First-principles data

formula; system; functional; remark; energy to transfer that O atom into the electrode [eV]
shorted FeCAP made of (001)-oriented Pca21 ZrO2 and Ru(0001) electrodes; 8 cation planes thick, hcp Ru strained to fit the film, abrupt single-domain model, polarization counted from cubic fluorite, polarized from bottom to top, with one O moved from the film's outermost layer into the electrode at the bottom interface, one per 80 Å², neutral cell; PBEsol on r2SCAN+rVV10 geometries; "the same calculation in r2SCAN+rVV10 missed its lab check; the electrode is strained by up to 5.5%"; 3.78
shorted FeCAP made of (001)-oriented Pca21 Hf0.5Zr0.5O2 and V(110) electrodes; 8 cation planes thick, ordered alloy, bcc V strained to fit the film, abrupt single-domain model, polarization counted from cubic fluorite, polarized from bottom to top, with one O moved from the film's outermost layer into the electrode at the bottom interface, one per 79 Å², neutral cell; PBEsol on r2SCAN+rVV10 geometries; the same calculation in r2SCAN+rVV10 missed its lab check; 0.77
shorted metal-ferroelectric-metal structure of Pca2_1 Hf0.5Zr0.5O2(001) with Ti-terminated TiB2(0001) as top and bottom electrodes; 8 cation planes thick, ordered alloy, AlB2-type TiB2 strained to fit the film, abrupt single-domain model, polarization counted from cubic fluorite, polarized from bottom to top, with one O moved from the film's outermost layer into the electrode at the bottom interface, one per 79 Å², neutral cell; r2SCAN+rVV10; "this method missed its lab check; includes a change in the film far from the defect"; 7.54
shorted HfO2 FeCAP (Pca21 phase, (001) orientation) with RuAl(110) on both sides; 8 cation planes thick, CsCl-type RuAl strained to fit the film, abrupt single-domain model, polarization counted from cubic fluorite, polarized from bottom to top, with one O moved from the film's outermost layer into the electrode at the bottom interface, one per 79 Å², neutral cell; PBEsol on r2SCAN+rVV10 geometries; the same calculation in r2SCAN+rVV10 missed its lab check; 2.24